Formula	Space group	Case	Method	Remark	Result
PbTi3O7	P21/m	Tl on Pb's site	HSE06	-	charge-state transition level (+/-) referenced to the VBM 1.37 eV; charge-state transition level (+/-) under the CBM 1.94 eV
rhombohedral LaOF	-	N incorporated on the O sublattice	HSE06	-	charge-state transition level (3+/2+) referenced to the VBM 1.21 eV; charge-state transition level (3+/2+) under the CBM 4.64 eV; charge-state transition level (0/-) referenced to the VBM 2.17 eV; charge-state transition level (0/-) under the CBM 3.68 eV
La3Al11	Immm	(011) surface, ending in half a plane of Al over Al and La	r2SCAN	-	surface energy per unit area 1.05 J/m^2
La3ZnGaSe7	P63	Li on Zn's site, in the growth that favours it most	r²SCAN+rVV10 with HSE06 band edges	-	defect formation enthalpy with the Fermi energy at midgap -0.11 eV
moissanite-6H (SiC)	-	B incorporated on the Si sublattice, Wyckoff site 2b, x = 1/3, y = 2/3, z = 0.17	DD-RSH-CAM	further charges may be stable	ZPL of the conduction-band-to-defect transition (initial charge state 0) 2.50 eV; relaxation energy for electron capture in charge state 0 1.23 eV; ⟨ħω⟩ (e⁻ capture, initial q = 0) 59 meV; lower-bound estimate of the Huang–Rhys parameter S for electron trapping in charge state 0 20.8; classical energy barrier to non-radiative electron capture by the defect in charge state 0 0.33 eV; luminescence peak if a centre of charge 0 captures an electron radiatively 1.28 eV
Nb2PS10	P21212	P vacancy, in the growth that favours it most	r²SCAN+rVV10 with HSE06 band edges	further charges may be stable	defect formation enthalpy with the Fermi energy at midgap 1.70 eV
rutile TiO2	P4_2/mnm	Mg incorporated on the Ti sublattice	HSE06	sensitive to the host's soft mode	charge-state transition level (0/2-) referenced to the VBM 0.40 eV; charge-state transition level (0/2-) under the CBM 2.99 eV
(10-10)-oriented Sn5GaMn6Zr surface	P-6m2	top layer ZrMn2Sn2, then GaSn	r2SCAN	-	E_vac − E_F 4.24 eV
tetragonal trirutile Ta2CrO6	-	-	r²SCAN+U	-	distance between the nearest tantalum and oxygen atoms 2.00 Å; distance between the nearest chromium and oxygen atoms 2.04 Å
(100)-oriented InNi2Nd2 surface	P4/mbm	top layer Nd, then Ni	r2SCAN	-	surface energy per unit area 1.26 J/m^2
cuprite Cu2O	-	vacancy-vacancy pair (V_O–V_O)	HSE06	shallow levels aren't counted	max. stable charge state 0 e; q_min (most negative stable charge) -1 e
AlInMgTe4	I-4	vacancy on the Te sublattice, under the most favorable growth conditions for the defect	r²SCAN+rVV10 with HSE06 band edges	-	E_f(q = +2, E_F = E_VBM) 0.94 eV; E_f(q = +1, E_F = E_VBM) 2.13 eV; E_f(q = 0, E_F = E_VBM) 2.09 eV